At the TM level, ordered K$_{0.5}$Na$_{0.5}$TlCl$_4$ in I$\bar{4}$ shows an energy of mixing ΔE$_{mix}$ (reference states: KTlCl$_4$ and NaTlCl$_4$, both in space group I41/a) of 6.081 meV atom⁻¹.